| Formula | Functional | Energy difference ΔE with respect to the starting configuration [eV] |
|---|---|---|
| Si: silicon with 2 C and 1 H added, and 2 Si removed, in charge state +1, structure f7a988 | r2SCAN | -2.61 |
| HfO2: the (−111) surface of monoclinic HfO2 with 5 F and 1 H added, and 2 O removed, structure e02c72 | r2SCAN | -1.55 |